Simulation summary

monoclinic GeAs₂O₄ in P2₁/c, erbium-on-germanium substitution
functional: r2SCAN with HSE06 band edges
zero-phonon line energy E_ZPL for capture of a hole by the defect with charge 0: 2.18 eV
relaxation energy for hole capture in charge state 0: 1.66 eV
average phonon energy for hole capture in charge state 0: 34 meV
lower-bound estimate of the Huang–Rhys parameter S for hole trapping in charge state 0: 48.5
classical barrier for nonradiative hole capture in charge state 0: 0.04 eV